Q: What does rev-vdW-DF2 give for the band of the W-C stretch of C bonded to O, Ru and W (mixed with the skeletal bend at C bonded to O and W; skeletal bend at W bonded to four C and four Ru; 2 modes per cell) at the reacting site after the step W(CO)5* → W(CO)4* + CO* (earlier: W(CO)6 dissociates at its bond to CO) on bare Ru(0001) (1.0 nm² cell) (remark: not checked against measurements; the product may have lower forms)?
A: The infrared intensity (per cell, field normal to the surface) is 8.4 km/mol.

Task: estimate the rev-vdW-DF2 result for the band of the N-H stretch of weakly hydrogen-bonded NH bonded to two Si (one mode per cell) at the reacting site after the step N-H* + SiCl4 → N-SiCl3* + HCl on β-Si3N4(0001) with 6.0 NH2 and 6.0 NH per nm² (1.5 nm² cell) (remark: not checked against measurements; the product may have lower forms).
Answer: infrared intensity (per cell, field normal to the surface) 12 km/mol

Q: What does rev-vdW-DF2 give for the band of the bend of OH bonded to Si (mixed with the bend of OH bonded to Mo; Mo-O stretch of O bonded to Mo; the higher in wavenumber of 2 such; one mode per cell) at the reacting site after the step O-MoOCl3* + H2O → O-MoOCl2(OH)* + HCl (earlier: MoOCl4 binds at O-H and loses Cl as HCl) on hydroxylated (101) face of α-cristobalite SiO₂ with 4.9 OH nm⁻² present as single silanols (1.6 nm² cell) (remark: not checked against measurements; the product may have lower forms)?
A: The infrared intensity (per cell, field normal to the surface) is 270 km/mol.

Q: What does PBEsol give for the band of the Ga-O stretch of OH bonded to Ga (mixed with the bend of OH bonded to two Zn; the lower in wavenumber of 2 such; 2 modes per cell) at the reacting site before the step O-H* + HfCl4 → O-HfCl3* + HCl on amorphous InGaZnO₄ slab bearing 6.9 OH per square nanometer of surface (1.2 nm² cell) (remark: not checked against measurements; one small patch, and a learned potential made the glass)?
A: The infrared intensity (per cell, field normal to the surface) is 30 km/mol.

Task: estimate the r2SCAN+rVV10 result for the band of the bend of SiH bonded to Ge and two Si (2 modes per cell) at the reacting site after the step B2H6(g) → BH3* + BH3(g) (at two bonded surface atoms (bare Ge and bare Ge)) on H-terminated Si(110) (apart from the reaction site) (1.3 nm² cell) (remark: not checked against measurements; the product may have lower forms).
Answer: infrared intensity (per cell, field normal to the surface) 0.8 km/mol

Task: estimate the r2SCAN+rVV10 result for the band of the bend of OH bonded to two Hf (the 3rd highest in wavenumber of 3 such; 2 modes per cell) at the reacting site after the step N-H* + MoO2Cl2 → N-MoO2Cl* + HCl on aminated monoclinic HfO₂(001) bearing 3.8 μ-NH₂ and 3.8 μ-OH per nm² (1.1 nm² cell) (remark: not checked against measurements; the product may have lower forms).
Answer: infrared intensity (per cell, field normal to the surface) 30 km/mol

Task: estimate the r2SCAN+rVV10 result for the band of the Ir-H stretch of IrH bonded to 9 Ir and Si (one mode per cell) at the reacting site after the step SiH3* → SiH2* + H* (earlier: SiH4 dissociates at its bond to H) on bare iridium (111) substrate (1.0 nm² cell) (remark: not checked against measurements; one H had left the Si atom beforehand, which the equation doesn't show; the product may have lower forms).
Answer: infrared intensity (per cell, field normal to the surface) 0.8 km/mol

Q: What does rev-vdW-DF2 give for the band of the C-H stretch of CH2 bonded to C and N (the higher in wavenumber of 2 such; one mode per cell) at the reacting site after the step Ge-H* + Hf(NEtMe)4 → Ge-NEtMe* + HfH(NEtMe)3 on 2×1-reconstructed (100) face of germanium with one hydrogen atom chemisorbed on every dimer atom (1.3 nm² cell) (remark: not checked against measurements; the product may have lower forms)?
A: The infrared intensity (per cell, field normal to the surface) is 4.0 km/mol.